Simulation summary

Q: What does r2SCAN linear response give for C14 TiZn2 (P63/mmc) (transition: Curie)?
A: The T_C^MFA (linear response) is 719 K, the θ_CW (linear response) is 719 K and the magnon band width W_mag (linear-response method) is 540 meV.